We ran r²SCAN on Ge on the Si site (Ge_{Si}) in CuZrSiAs (P4/nmm, No. 129) (12.5% Ge-doped, at a (001) biaxial strain of +2% (ordered structure's axes)) and found that its D(E) averaged from about 0.4 eV below to about 0.4 eV above EF is 0.160 states/eV per atom.